Calculated properties

niobium nitride (space group P$\bar{6}$m2), Pd diffusion by exchange with a vacancy, N-substitutional, in a pair with V_N, rich limits at Δμ$_{i}$ = 0 or zero vacancy formation energy, whichever is reached first, without other compounds
functional: optB86b-vdW on r2SCAN geometries
remark: the same calculation in r2SCAN missed its lab check; an upper bound; diffusion in real samples may be far faster
diffusion activation energy at the equilibrium vacancy concentration under Nb-rich conditions: 4.32 eV
diffusion activation energy at the equilibrium vacancy concentration under N-rich conditions: 6.99 eV

In-Ga-Zn oxide (amorphous, 2:1:3 metal atomic ratio), Zn atom (neighbours O at 1.94, 1.97 and 2.03 Å; H at 1.67 Å; nearest metal Zn at 2.91 Å; 1.67 Å from the defect) at interstitial H (charge -1; as H on metal; nearest metals Zn at 1.7 Å, Ga at 1.8 Å, In at 2.6 Å, Ga at 3.0 Å and Zn at 3.0 Å)
functional: HSE06 on r2SCAN geometries
remark: such values missed their lab check; a learned potential made the glass; usually not the lowest form at this charge
nuclear quadrupole coupling constant C_Q of ⁶⁷Zn: 14.3 MHz
asymmetry parameter η of the electric field gradient tensor: 0.84

reaction Ti(CH3CH(CH3)O)4* → Ti(CH3CH(CH3)O)3* + CH3CH(CH3)O* on Si-terminated C54-TiSi2(111) precovered with 3.3 N(CH3)2 per nm², 1.82 nm² surface supercell
functional: harmonic transition-state theory on optB88-vdW//rev-vdW-DF2
remark: the same calculation in rev-vdW-DF2 missed its lab check on clean surfaces' barriers; only an estimate, as no saddle converged; may be too fast, as any rise to the separated fragments isn't counted
decadic logarithm of the forward rate coefficient in s⁻¹ at 200 °C: -10.4
decadic logarithm of the forward rate coefficient in s⁻¹ at 300 °C: -6.8
decadic logarithm of the forward rate coefficient in s⁻¹ at 400 °C: -4.2
common logarithm of the reaction probability per surface collision from the gas phase at 300 °C, layer blocking not included: -15.4

LiF(100), ligand transfer F* + Hhfac → hfac* + HF, which hands hfac to a top Li atom (originally bonded to 5 F), 1.18 nm² cell
functional: ωB97M-V//r2SCAN+rVV10
remark: r2SCAN+rVV10 missed its lab check on barriers; a lower path may exist; no saddle was found; the barrier may be largely the molecule's release from another site; the product has a lower form
E(TS) − E(adsorbed state): 1.86 eV

ordered Hf$_{0.5}$Zr$_{0.5}$O$_{2}$ (space group Pc), Ga-for-Hf substitution neighboring a W-for-Hf substitution, polar orthorhombic phase, Hf and Zr in alternate (001) planes, charge +1, atom: Ga with 6 O at 1.94 to 2.26 Å, part of the defect
functional: PBEsol ΔSCF on r2SCAN geometries
remark: such values missed their lab check, which had only other elements
Ga 2p core-level shift with respect to Ga_Hf in the -1 charge state: 0.15 eV

ZrO$_{2}$($\bar{1}$11) (monoclinic, clean surface), Al atom (bonded to 3 Cl, and to O of the surface) of intact adsorbed AlCl3, adsorbed at a surface density of 0.75 × 10¹⁴ per cm²
functional: PBEsol ΔSCF on r2SCAN+rVV10 geometries
remark: its lab check passed, but had no case like this; its calibration, in a metal, may not carry over; at best metastable, as a reacted form is lower
BE(Al 2p3/2) relative to E$_{vac}$ of the surface prior to adsorption (single-line experimental calibration): 79.51 eV

shorted FeCAP made of (111)-oriented Pca21 ZrO$_{2}$ and Ru(0001) electrodes, 6 cation planes thick, hcp Ru strained to fit the film, abrupt single-domain model, polarization counted from cubic fluorite, with 1/2 O added and 1/2 H added for each outermost cation at its top interface, polarized toward the top interface
functional: PBEsol on r2SCAN+rVV10 geometries
remark: not checked against measurements
E$_{⊥}$ in the film (normal to the film plane, negative if opposing P): 3.6 MV/cm

silicon carbide (space group P6$_{3}$mc), P_C at the C core of the basal-plane 30° Shockley partial dislocation, 4H polytype, Burgers vector 1/3⟨1-100⟩, line along ⟨11-20⟩, glide plane (0001), core structure: glide set, with its core atoms paired along the line, one defect per 12.3 Å of line
functional: r²SCAN
remark: this method missed its lab check in Si
segregation energy to the dislocation for charge state +1, sign chosen so that positive means attraction: 1.29 eV

metal-insulator-metal stack (amorphous SiO$_{2}$, W(110) electrodes, O excess of 1.8 atoms/nm²), O atom (bonded to 2 Si at 1.62 to 1.65 Å with an angle of 141°; 1.9 Å from the defect's centre; 3.3 Å into the amorphous SiO2 from the electrode's outer plane) at an O vacancy (1.7 Å into the amorphous SiO2 from the electrode's outer plane) in a stack
functional: LAK ΔSCF on r2SCAN geometries
remark: atoms' shifts narrowly missed their lab check; one small model of the interface; the stack has a lower, rebuilt form; the oxide's binding energies are probably too high
O 1s BE (vs. E$_{F}$, calibrated to one measured line): 531.99 eV

CuAu-type In$_{0.5}$Ga$_{0.5}$As, Be-for-Ga substitution neighboring an As monovacancy, ordered model with indium and gallium on alternate (001) planes (actual alloy mostly disordered), defect charge +2
functional: r²SCAN
In Bader charge (mean of 2 atoms, 4.9 Å from defect centre): 0.70 e
net atomic charge from Bader analysis for one Ga atom 5.0 Å from the center of the defect: 0.68 e
As Bader charge (mean of 2 atoms, 5.7 Å from defect centre): -0.68 e

the reaction CHCHCHC* → CCHCHC* + H* on Pt(111)
functional: RPBE//rev-vdW-DF2
remark: not checked against measurements
energy of reaction with all species adsorbed separately: 0.11 eV

additional Ag atom in porous low-k organosilicate (SiCOH) containing two CH3 groups for every three Si, charge: +1, configurational average over supercells
functional: r²SCAN
remark: the glass is a bond-switching model
QTAIM charge of Ag at the transition state of migration: 0.77 e
net spin moment at the transition state of migration: 0.0 μB
Ag nearest-neighbor distance at the top of the migration barrier: 2.35 Å
strain energy of the glass at the transition state of migration: 0.50 eV